Simulation summary

Compound	Space group	System	Method	Result
Sr2AuN	Cmcm	(150) surface	DFT-r2SCAN	surface energy γ 0.56 J m-2
intermetallic SrAg9Ga2 (100) surface	I41/amd, tetragonal	-	DFT-r2SCAN	surface energy γ 0.89 J m-2
barium cobalt germanide BaCo2Ge2	I4/mmm, tetragonal	-	DFT-r2SCAN	V/N 20.2 Å^3/atom
indium gallium antimonide InGa4Sb5	R3m, rhombohedral	-	DFT-HSE06	theoretical energy gap 0.45 eV
CsSb2F7	C2/c, monoclinic	-	G₀W₀@r²SCAN (with r²SCAN's spin-orbit coupling added)	theoretical direct QP gap (G₀W₀+SOC) 7.52 eV; theoretical energy difference between the lowest direct and fundamental quasiparticle gaps (G₀W₀ including spin–orbit coupling) 0.06 eV
titanium tantalum nitride TiTaN	P2/m, monoclinic	(10-2)-oriented surface	DFT-r2SCAN	work function φ 4.19 eV
intermetallic Li2MgTl	Fm-3m, cubic	-	r²SCAN+rVV10	bulk modulus B 32 GPa
aluminum selenide Al5Se8	F-43m, cubic	(100)-oriented surface, slab: large	DFT-r2SCAN	H adsorption energy (r2SCAN) -0.545 eV